Compound & System & Method & Remark & Result \\
\hline
amorphous fluorinated silicon oxide (SiOF) with 7 at.% fluorine (simulation cell Si$_{36}$F$_8$O$_{68}$) & reaction Si-O + H2 → Si-H + H-O of one molecule with one Si-O bond, at one 1.62 Å bond picked for a low transition state, with the attacked Si bonded to 1 F and 3 O, and the leaving O to 2 Si at an angle of 122° to the bond, at the transition state & r²SCAN+rVV10 & the glass is a bond-switching model & imaginary wavenumber with the rest of the glass held still 1168 cm-1; distance from the attacked Si to the leaving O 1.79 Å; distance from the attacked Si to the molecule's attacking H 1.66 Å; distance from the molecule's attacking H to the transferred H 1.12 Å; distance from the leaving O to the transferred H 1.14 Å \\
hydrogenated amorphous silicon carbon nitride (SiCN:H) with 39 at.% H (model composition Si$_{36}$N$_{22}$C$_{28}$H$_{54}$) & reaction Si-C + HCl → Si-Cl + H-C of one molecule with one Si-C bond, transition state for one representative 1.87 Å Si–C bond, attacked Si coordinated by 1 N and 3 C, leaving C by 2 H and 2 Si at 105°, 113° and 117° to that bond & r²SCAN+rVV10 & the glass is a bond-switching model; the highest of 2 saddles & imaginary wavenumber with the rest of the glass held still 62 cm-1; distance from the attacked Si to the leaving C 2.54 Å; distance from the attacked Si to the molecule's Cl 3.04 Å; distance from the molecule's Cl to the transferred H 2.12 Å; distance from the leaving C to the transferred H 1.13 Å \\
borophosphosilicate glass with three B and two P to 14 Si (modelled as Si28B6P4O75) & reaction P-O + H2 → P-H + H-O of one molecule with one P-O bond, at one 1.57 Å bond picked for a low product, with the attacked P bonded to 4 O, and the leaving O to 1 P and 1 Si at an angle of 163° to the bond, at the transition state & r²SCAN+rVV10 & the glass is a bond-switching model; the highest of 2 saddles; the H passes by way of another atom; a higher saddle may lie on the way & imaginary wavenumber with the rest of the glass held still 1462 cm-1; distance from the attacked P to the leaving O 1.56 Å; distance from the attacked P to the molecule's attacking H 1.86 Å; distance from the molecule's attacking H to the transferred H 1.11 Å; distance from the leaving O to the transferred H 2.63 Å \\
hydrogenated a-SiC containing 42 atom % H (Si$_{40}$C$_{44}$H$_{60}$ supercell) & reaction Si-CH3 + NH3 → Si-NH2 + CH4 of one molecule with one Si-CH3 bond, at one 1.89 Å bond picked as typical, with the attacked Si bonded to 4 C, and the leaving C to 3 H and 1 Si at angles of 104°, 109° and 122° to the bond, at the transition state & r²SCAN+rVV10 & the glass is a bond-switching model & imaginary wavenumber with the rest of the glass held still 769 cm-1; distance from the attacked Si to the leaving C 2.66 Å; distance from the attacked Si to the molecule's N 1.93 Å; distance from the molecule's N to the transferred H 1.12 Å; distance from the leaving C to the transferred H 1.57 Å \\
amorphous organosilica (SiCOH) with a quarter of its siloxane linkages replaced by Si-CH$_2$-Si (represented by Si$_{32}$C$_{16}$O$_{48}$H$_{32}$) & reaction Si-O + H2 → Si-H + H-O of one molecule with one Si-O bond, at one typical 1.63 Å bond of the attacked SiO4 unit, leaving O shared by 2 Si with a bond angle of 128°, transition-state values & r²SCAN+rVV10 & the glass is a bond-switching model & imaginary wavenumber with the rest of the glass held still 999 cm-1; distance from the attacked Si to the leaving O 1.96 Å; distance from the attacked Si to the molecule's attacking H 1.67 Å; distance from the molecule's attacking H to the transferred H 1.01 Å; distance from the leaving O to the transferred H 1.21 Å \\
a-SiOC (9 at.% C, H-free, Si$_{42}$C$_{10}$O$_{64}$ supercell) & reaction Si-C + H2O → Si-OH + H-C of one molecule with one Si-C bond, at one 1.94 Å bond picked for a low transition state, with the attacked Si bonded to 3 O and 1 C, and the leaving C to 4 Si at angles of 106°, 110° and 114° to the bond, at the transition state & r²SCAN+rVV10 & the glass is a bond-switching model & imaginary wavenumber with the rest of the glass held still 291 cm-1; distance from the attacked Si to the leaving C 2.88 Å; distance from the attacked Si to the molecule's O 1.76 Å; distance from the molecule's O to the transferred H 1.00 Å; distance from the leaving C to the transferred H 1.93 Å \\
SiOCN (amorphous, 11 at% H, model formula Si$_{40}$O$_{40}$N$_{18}$C$_{10}$H$_{14}$) & reaction Si-O + HF → Si-F + H-O of one molecule with one Si-O bond, at the saddle point, for one site chosen for a low-lying TS (bond length 1.63 Å, attacked Si neighbors: 4 O, leaving O neighbors: 2 Si, Si–O–Si angle: 144°) & r²SCAN+rVV10 & the glass is a bond-switching model & imaginary wavenumber with the rest of the glass held still 434 cm-1; distance from the attacked Si to the leaving O 1.79 Å; distance from the attacked Si to the molecule's F 2.01 Å; distance from the molecule's F to the transferred H 1.15 Å; distance from the leaving O to the transferred H 1.22 Å \\
phosphosilicate glass (PSG) with P:Si = 1:8 (Si$_{32}$P$_4$O$_{74}$ model) & reaction Si-O + HCl → Si-Cl + H-O of one molecule with one Si-O bond, at one typical 1.61 Å bond of the attacked SiO4 unit, leaving O shared by 2 Si with a bond angle of 158°, transition-state values & r²SCAN+rVV10 & the glass is a bond-switching model & imaginary wavenumber with the rest of the glass held still 103 cm-1; distance from the attacked Si to the leaving O 1.89 Å; distance from the attacked Si to the molecule's Cl 2.36 Å; distance from the molecule's Cl to the transferred H 1.85 Å; distance from the leaving O to the transferred H 1.03 Å \\
hydrogenated amorphous silicon nitride (SiN:H) with 20% H (modelled as Si44N62H26) & reaction Si-H + H2O → Si-OH + H2 of one molecule with one Si-H bond, at one 1.48 Å bond picked as typical, with the attacked Si bonded to H at 1.48, N at 1.73, N at 1.74 and N at 1.81 Å, and the leaving H to 1 Si, at the transition state & r²SCAN+rVV10 & the glass is a bond-switching model & imaginary wavenumber with the rest of the glass held still 377 cm-1; distance from the attacked Si to the leaving H 1.64 Å; distance from the attacked Si to the molecule's O 1.93 Å; distance from the molecule's O to the transferred H 1.05 Å; distance from the leaving H to the transferred H 1.27 Å \\
reduced-density amorphous SiO$_2$ & reaction Si-O + HF → Si-F + H-O of one molecule with one Si-O bond, at the saddle point, for one site chosen for a low-lying TS (bond length 1.62 Å, attacked Si neighbors: 4 O, leaving O neighbors: 2 Si, Si–O–Si angle: 129°) & r²SCAN+rVV10 & the glass is a bond-switching model; the attacked bond doesn't fully break & imaginary wavenumber with the rest of the glass held still 648 cm-1; distance from the attacked Si to the leaving O 1.75 Å; distance from the attacked Si to the molecule's F 1.87 Å; distance from the molecule's F to the transferred H 1.19 Å; distance from the leaving O to the transferred H 1.18 Å \\
InGaZnO$_4$ (amorphous) & reaction Ga-O + H2 → Ga-H + H-O of one molecule with one Ga-O bond, at one 1.89 Å bond picked for a low transition state, with the attacked Ga bonded to 5 O, and the leaving O to 2 Ga and 1 Zn at angles of 96° and 149° to the bond, at the transition state & r²SCAN+rVV10 & a learned potential made the glass; other bonds change too; reducing the cations instead may be far more favourable; the attacked bond doesn't fully break & imaginary wavenumber with the rest of the glass held still 445 cm-1; distance from the attacked Ga to the leaving O 1.92 Å; distance from the attacked Ga to the molecule's attacking H 2.59 Å; distance from the molecule's attacking H to the transferred H 0.88 Å; distance from the leaving O to the transferred H 1.38 Å \\
SiO$_2$ glass with six Si atoms per OH group (represented by Si$_{36}$O$_{75}$H$_6$) & reaction Si-OH + H2 → Si-H + H2O of one molecule with one Si-OH bond, at one 1.6 Å bond picked for a low product, with the attacked Si bonded to 4 O, and the leaving O to 1 H and 1 Si at an angle of 118° to the bond, at the transition state & r²SCAN+rVV10 & the glass is a bond-switching model; the highest of 2 saddles & imaginary wavenumber with the rest of the glass held still 1300 cm-1; distance from the attacked Si to the leaving O 1.72 Å; distance from the attacked Si to the molecule's attacking H 1.70 Å; distance from the molecule's attacking H to the transferred H 1.12 Å; distance from the leaving O to the transferred H 1.14 Å \\